Ba3NaTa4Ir4 [I4mm] by SG4 -> mean density of states in a window of roughly ±0.4 eV centred on EF 0.790 states/eV per atom
SnSc₂TeSe₄ [P1, triclinic] by GGA-PBEsol -> hole effective mass mh* harmonically averaged over directions 0.984 m_e
W₃Se₄ [P6₃/m, hexagonal] by HSE06 (remark: doubtful: the average over energy may be far from the value at the Fermi level itself, and can even change the other way) -> mean density of states in a window of roughly ±0.4 eV centred on EF 0.420 states/eV per atom
In₄LaCa [F4̄3m, cubic] by HSE06 -> computed bandgap energy 0.00 eV
In3GaP3Sb [Amm2] by r2SCAN+SOC -> computed minimum direct band gap 0.449 eV
Nb3MoSi2 [Fmm2] by PET-MAD-S 1.6 (machine-learned potential) -> formation energy from the elements -0.56 eV per atom
TaP [Cmcm] by r²SCAN -> average volume per atom 15.5 A^3/atom
L21 AlCo₂Ti by LDA -> net magnetic moment μ 0.14 μ_B/atom; vs experimental value: saturation moment per atom 0.177 μB (at 4.2 or 5 K)